Crystal & Space group & Case & Functional & Remark & Result \\
\hline
ordered Sc$_{0.5}$Ga$_{0.5}$N & C2/m & - & WC & doubtful: it includes the strain energy of another functional's geometry & formation energy per atom -1.3 eV atom⁻¹ \\
Li2CdSnBr6 & R3 & +1.5% biaxial strain in the (10-10) plane & HSE06 & - & min. optical phonon freq. at Γ (imag. as negative) 42.45 cm⁻¹ \\
Pd5 Ti1 & Cmmm & - & WC & - & formation energy per atom -0.5 eV atom⁻¹ \\
Ti4RuPd & P4/mmm & - & PBEsol & - & volume per atom 15 Å^3/atom \\